Task: estimate the rev-vdW-DF2//r2SCAN+rVV10 result for benzotriazole adsorbed on bare α-Al2O3(0001) (coverage 0.73 per nm², intact).
Answer: E_slab+ads − E_slab − E_ads,free -1.90 eV

Task: estimate the RPA+rSE@PBEsol//r2SCAN+rVV10 result for ZrCl4 on β-Si3N4(0001) with surface coverages of 6.0 NH2/nm² and 6.0 NH/nm² (coverage 0.67 per nm², intact) (remark: not checked against measurements).
Answer: E_slab+ads − E_slab − E_ads,free -1.35 eV

Task: estimate the HSE06-D3//r2SCAN+rVV10 result for SiH3(NiPr2) adsorbed on hydroxylated monoclinic HfO2(-111), with 2.3 terminal OH, 2.3 bridging OH and 2.3 H2O per nm² (coverage 0.76 per nm², intact) (remark: not checked against measurements).
Answer: E_slab+ads − E_slab − E_ads,free -0.90 eV

Task: estimate the rev-vdW-DF2//r2SCAN+rVV10 result for SiH3(NMe2) adsorbed on amorphous SiO2 with 4.1 F per nm² (coverage 0.69 per nm², intact) (remark: not checked against measurements; one small patch, and a learned potential made the glass; the surface is metastable, as it has a lower form).
Answer: E_slab+ads − E_slab − E_ads,free -0.49 eV

Q: What does optB88-vdW//rev-vdW-DF2 give for H2/Ru(10-15) with 2.4 EtCp nm⁻² preadsorbed (1.69 nm² cell) (remark: the same calculation in rev-vdW-DF2 missed its lab check on clean surfaces; it may split as it lands)?
A: The chemisorption or physisorption energy (negative if bound) is -0.21 eV.

Task: estimate the ωB97M-V//r2SCAN+rVV10 result for dicobalt hexacarbonyl tert-butylacetylene adsorbed on bare anatase TiO2(101) (coverage 0.52 per nm², intact) (remark: not checked against measurements).
Answer: E_slab+ads − E_slab − E_ads,free -1.31 eV

Task: estimate the RPBE-D3//r2SCAN+rVV10 result for C2H4 on OH/H-terminated Si(100)-(2×1), one of each per dimer, with the OH groups all on one side of the dimer row (coverage 0.85 per nm², intact) (remark: not checked against measurements; at best metastable, as a reacted form is lower in r2SCAN+rVV10).
Answer: E_slab+ads − E_slab − E_ads,free -0.31 eV

Task: estimate the ωB97M-V//r2SCAN+rVV10 result for SiMe3(NMe2) adsorbed on hydroxylated wurtzite ZnO(10-10), with 3.0 terminal OH, 3.0 bridging OH and 3.0 H2O per nm² (coverage 0.75 per nm², intact) (remark: not checked against measurements).
Answer: E_slab+ads − E_slab − E_ads,free -0.72 eV

Q: What does optB88-vdW//rev-vdW-DF2 give for adsorbed CH2CHCHCH2 on Rh(211) (remark: the same calculation in rev-vdW-DF2 missed its lab check)?
A: The chemisorption or physisorption energy (negative if bound) is -2.79 eV and the ΔE_form (ref. CH4(g) and H2(g)) is 1.91 eV.

Task: estimate the r2SCAN+rVV10//rev-vdW-DF2 result for NH3 adsorbed on (110)-oriented molybdenum after prior adsorption of 2.3 C₅H₅ groups per nm² (1.75 nm² cell) (remark: the same calculation in rev-vdW-DF2 missed its lab check on clean surfaces).
Answer: chemisorption or physisorption energy (negative if bound) -0.90 eV